1. In2SeS [R3m]: r2SCAN meta-GGA G_H 21.72 GPa, isotropic Young's modulus in the Voigt–Reuss–Hill (VRH) scheme 56.40 GPa, C11 80.04 GPa, C12 36.55 GPa, C13 29.00 GPa, C33 71.67 GPa
2. Sc2ZnGeO6 [R3]: HSE06 hybrid DFT E_f -2.66 eV/atom
3. rhombohedral barium scandium bismuth oxide Ba2ScBiO6 [R-3, no. 148], +1% biaxial strain in the (0001) plane: HSE06 hybrid DFT (remark: without LO-TO splitting) top zone-centre optical mode 716 cm^-1
4. cubic Mo-Ir-Pt compound Mo6IrPt [Pm-3, no. 200]: vdW-DF-C09 electronic density of states near the Fermi level (within about 0.4 eV) 1.103 states/eV per atom
5. rhombohedral Ca4N2HI [R-3m, no. 166]: r2SCAN meta-GGA average volume per atom 19.3 Å³ per atom
6. CaTi2Pt2 [I4/mmm]: PET-OMat-S (machine-learned potential) C44 34.14 GPa, ν_H 0.352, speed of sound (longitudinal, polycrystalline) 4.261 km s⁻¹, isotropic aggregate V_S 2.035 km s⁻¹, θ_D from the mean sound velocity 249.4 K
7. trigonal Co-Ni-In compound CoNi2In2 [P3m1, no. 156]: r2SCAN meta-GGA net magnetization 0.48 Bohr magnetons per atom
8. Cd2ZnO3 [Cc]: PET-MAD-S 1.6+D3(BJ) (machine-learned potential) lowest optical-branch frequency at the BZ center (negative for an imaginary mode) 49.64 cm^-1
9. tetragonal cesium gold iodide Cs3Au2I [P4/mmm, no. 123]: HSE06 hybrid DFT (remark: doubtful: it includes the strain energy of another functional's geometry) E_f -0.74 eV/atom
10. tetragonal RbCl2F [P4/mmm, no. 123]: BEEF-vdW E_f -1.52 eV/atom
11. Ga2Al3P2Sb3 [R3m], at 3 GPa: HSE06 hybrid DFT (remark: without LO-TO splitting) top zone-centre optical mode 402 cm^-1
12. In2GaP2As [Cm]: PET-OMat-S (machine-learned potential) bulk modulus B_0 58 GPa